* ZnSiP₂ in #160: PET-OMat-S (machine-learned potential) volume 19.6 Å^3/atom
* In₃PAs₂ in #156: PBE volume 28.3 Å^3/atom